Calculated properties

G0W0@ωB97X-D3(BJ)//ωB97X-D3(BJ) gives gaseous CoCp(thf) (name: (cyclopentadienyl)(tetrahydrofuran)cobalt) (remark: not checked against measurements) an E$_B$ of occupied level 7 (numbered from the HOMO, degenerate levels grouped) of 9.0 eV, an E$_B$ of occupied level 8 (numbered from the HOMO, degenerate levels grouped) of 9.1 eV, an E$_B$ of occupied level 9 (numbered from the HOMO, degenerate levels grouped) of 11.2 eV, an E$_B$ of occupied level 10 (numbered from the HOMO, degenerate levels grouped) of 11.2 eV, an E$_B$ of occupied level 11 (numbered from the HOMO, degenerate levels grouped) of 12.0 eV and an E$_B$ of occupied level 12 (numbered from the HOMO, degenerate levels grouped) of 12.5 eV.
rev-vdW-DF2 predicts that CH$_3$CCHC on θ-CuAl$_2$(101), Al/Cu termination has a Bader charge on the adsorbate (net) of -2.64 e, a work function shift on adsorption at 1 adsorbate per 1.41 nm² of -0.21 eV and a highest adsorbate normal-mode frequency (harmonic approximation) of 2981 cm⁻¹.
binary-encounter-Bethe (BEB) theory on G0W0 levels//ωB97X-D3(BJ) gives gaseous Co(CO)2(NO)(PH3) (name: dicarbonyl(nitrosyl)(phosphine)cobalt) (remark: not checked against measurements; spin-contaminated) an electron-impact total ionization cross section (TICS) at 8 eV of 0.00784 Å², an electron-impact total ionization cross section (TICS) at 10 eV of 0.509 Å², an electron-impact total ionization cross section (TICS) at 12 eV of 1.17 Å², an electron-impact total ionization cross section (TICS) at 15 eV of 2.27 Å², an electron-impact total ionization cross section (TICS) at 20 eV of 5.48 Å² and an electron-impact total ionization cross section (TICS) at 30 eV of 10.8 Å².
DFT-r2SCAN gives Lu-substituted polar orthorhombic ZrO$_2$ with Lu on 6.25% of cation sites and 1.56% of the O sites vacant to compensate it ((111) film at 0% biaxial strain, one quasi-random Zr30Lu2O63 cell, uniform polarization reversal with oxygen crossing the cation planes, through Pbcm) (remark: not checked against measurements) a switching barrier E$_b$ of 149.3 meV per formula unit, an end-point energy difference of the switching path (final minus initial) at fixed dopant arrangement of 2.0 meV per formula unit and a P$_s$ along c (ΔP/2) of 67.5 μC/cm².